Computed values

## Ba2GaO3Cl (P4/nmm)
MACE-MPA-0 (machine-learned potential) results
formation enthalpy: -2.50 eV/atom

## NbTe (P-6m2)
OFR2 results
formation enthalpy: -0.21 eV/atom

## Sn3Ge3S2Se2Te2 (Cm)
HSE06 results
remark: doubtful: it relaxed to a cell whose proportions differ from the given one's by over 8%
formation enthalpy: -0.21 eV/atom

## LuCoH6 (R-3m)
PBEsol results
formation enthalpy: -0.39 eV/atom

## Fr2MoOBr5 (I4mm)
PBEsol results
formation enthalpy: -1.46 eV/atom

## Ti4SnS5Se5 (P3m1)
r²SCAN results
remark: doubtful: it includes the strain energy of another functional's geometry
formation enthalpy: -1.20 eV/atom

## K2TlInI4 (P2/m)
MACE-MPA-0 (machine-learned potential) results
formation enthalpy: -1.16 eV/atom

## WCo3In2 (P4/mmm)
HSE06 results
formation enthalpy: 0.49 eV/atom

## MgCdSn2O6 (R3)
MACE-MPA-0 (machine-learned potential) results
formation enthalpy: -1.89 eV/atom

## Ti2V3CN4 (P-6m2)
rev-vdW-DF2 results
formation enthalpy: -1.13 eV/atom

## CrIr3 (Pm-3m)
AM05 results
formation enthalpy: -0.21 eV/atom

## Cu2GeCl6 (R-3)
rVV10 results
formation enthalpy: -0.79 eV/atom

## In2AlAs3 (P3m1)
HSE06 results
remark: doubtful: it includes the strain energy of another functional's geometry
formation enthalpy: -0.44 eV/atom

## HfTiAl2 (P4/mmm)
HSE06 results
formation enthalpy: -0.41 eV/atom

## CoGe2 (Fm-3m)
r²SCAN results
formation enthalpy: -0.02 eV/atom

## LaBr2I (R-3m)
LDA results
formation enthalpy: -2.05 eV/atom